[DFT-PBEsol] rhombohedral Ru₂Ir₂CuAl₃ [R-3m] (remark: without LO-TO splitting): highest Γ-point phonon frequency = 349 cm-1